{"compound": "amorphous InGaZnO4 (a-InGaZnO4)", "system": "In atom (with a share of the trapped electrons; neighbours O at 2.07, 2.17 and 2.19 Å; nearest metal Ga at 2.66 Å; 1.62 Å from the defect) at an O vacancy (charge 0; the missing O was bonded to 1 In, 1 Ga and 1 Zn; nearest metals In at 1.6 Å, Ga at 1.7 Å, Zn at 2.2 Å, Zn at 3.0 Å and Ga at 3.6 Å)", "method": "r2SCAN ΔSCF", "remark": "not checked against measurements; a learned potential made the glass", "In 3d core-level shift (CLS) from the mean In binding energy in the pristine film [eV]": 0.17}